According to r²SCAN, Cs<sub>2</sub>NaGdBr<sub>6</sub> in #225 has a bulk modulus of 18 GPa.

According to r²SCAN, YZr<sub>26</sub>O<sub>54</sub> in #225 has a volume of 11 Å³ per atom.